Computed values

BaRbCl3 (space group R-3) was studied in r2SCAN meta-GGA, where its enthalpy of formation equals -2.60 eV atom⁻¹.

Within HSE06 hybrid DFT, cubic ZrZnF6 is found to have an enthalpy of formation of -3.41 eV atom⁻¹.

In3CuPt2Lu3 (space group P-62m) was studied in r2SCAN meta-GGA, where its enthalpy of formation equals -0.92 eV atom⁻¹.

KBe2BO3F2 (space group R32) was studied in DFT (PBEsol), where its enthalpy of formation equals -2.86 eV atom⁻¹.

SrCsI3 (space group Cmcm) was studied in r2SCAN+rVV10, where its enthalpy of formation equals -1.91 eV atom⁻¹.

Within HSE06 hybrid DFT, zinc-blende ZnTe is found to have an enthalpy of formation of -0.62 eV atom⁻¹. In the lab, it shows a formation enthalpy of -119.2 kJ/mol (zincblende, 298 K).

Within r2SCAN+U, AgMnC2O6 (space group P-1) is found to have an enthalpy of formation of -1.46 eV atom⁻¹.

rhombohedral perovskite AlBiO3 was studied in r2SCAN+U, where its enthalpy of formation equals -2.35 eV atom⁻¹.

PdK2Br3F3 (space group Fmm2) was studied in r2SCAN+rVV10, where its enthalpy of formation equals -1.66 eV atom⁻¹.

Ti7F27 (space group R-3) was studied in r2SCAN+U, where its enthalpy of formation equals -3.59 eV atom⁻¹.

NaSi2O5H (space group P1) was studied in r2SCAN meta-GGA, where its enthalpy of formation equals -2.52 eV atom⁻¹.

Within DFT (PBEsol), V4LiS8 (space group P6_3/mmc) is found to have an enthalpy of formation of -1.08 eV atom⁻¹.